First-principles data

formula, symmetry, functional, specific surface energy [J m-2]
(321)-oriented Ta3W surface, #223, r2SCAN, 2.85